DFT results

Co2 Fe2 Mn2 Pd1 Pt1 (R3m, No. 160) was studied in r2SCAN+rVV10 (remark: doubtful: it includes the strain energy of another functional's geometry), where its formation energy per atom equals -0.11 eV per atom.
LaYTa2O8 (C2) was studied in PBE, where its volume per atom equals 13.4 Å³/atom.
Within SevenNet-l3i5+D3(BJ) (machine-learned potential), a neutral O vacancy (2-fold site) in Cs3As5O9 (P31m) (34-atom cell, from the pure elements) is found to have an E_form of 3.33 eV.
NbWSeS3 (Cm) was studied in GFN1-xTB (tight binding), where its volume per atom equals 16.7 Å³/atom.